Simulation summary

WMo3Te2Se6 (P3m1) by r2SCAN+rVV10 → electron density of states mass 2.1 m_e, effective density of conduction states at 300 K 7.5e+19 per cm³, distance to the next conduction band 0.00 eV, hole mass 0.95 m_e, hole density of states mass 2.4 m_e, effective density of valence states at 300 K 9.5e+19 per cm³
Ta2CuSi (#38) by r2SCAN → states at the Fermi level per eV per atom of its element (Ta 5d) 0.63, states at the Fermi level per eV per atom of its element (Cu 3d) 0.13, states at the Fermi level per eV per atom of its element (Si 3p) 0.064
Ti4AuC2Sb (#187) by r2SCAN → shear modulus 71.6 GPa, Young's modulus 187 GPa, Poisson ratio 0.30, density 7.72 g/cm³, hydrostatic bulk modulus 158 GPa, universal anisotropy index 0.17
CoAm2(SO4)2(TeO3)2 (#2) by r2SCAN+U → mean Bader charge (Co) 1.45 e, mean Bader charge (Am) 2.25 e, mean Bader charge (Te) 2.40 e, mean Bader charge (S) 4.08 e, mean Bader charge (O) -1.35 e
LiFe(SeO3)2 (I-42d) by r2SCAN+U → net moment 0.00 μB per atom
SrBiMn2O6 (Cm) by r2SCAN+U → electrons per atom (filled shells, O 2p) 5.1, band centre from the Fermi level (filled shells, O 2p) -3.47 eV
Sc2CuAg (P4/mmm) by r2SCAN → reflectance (450 nm) 34 %, reflectance (550 nm) 37 %, reflectance (633 nm) 50 %, reflectance (650 nm) 51 %
Na2CeBiSe4 (#10) by r2SCAN+rVV10 shifted to the HSE06 gap → refractive index at long wavelengths 2.46, electronic permittivity 6.04, refractive index at 589 nm 2.59, birefringence at long wavelengths 0.161, birefringence at 589 nm 0.201, onset of direct absorption at 1 per μm 2.86 eV